Compound	Case	Method	Bader charge on the reacting F atom in the transition state [e]
Mo(110) with a terrace F coverage of 8.0 nm⁻²	etch step *MoF3 + *F → MoF4(g) (the Mo is an adatom, and takes F from the terrace), surface area of 1.12 nm² per cell	r²SCAN+rVV10	-0.73